DFT results

Compound & Symmetry & Case & Functional & Surface energy [J/m²] \\
\hline
intermetallic Sc$_{4}$ZrAu$_{5}$ & P4/m & (101) surface plane & r2SCAN meta-GGA & 1.4 \\